Calculated properties

Calculations on Al(N(CH3)2)(acac) adsorbed on Al-terminated RuAl(100) (acac: acetylacetonate) with r2SCAN+rVV10//rev-vdW-DF2 (remark: the same calculation in rev-vdW-DF2 missed its lab check) yield a formation energy (reference states: Al(s), CH4(g), H2O(g), NH3(g), H2(g)) of 3.31 eV.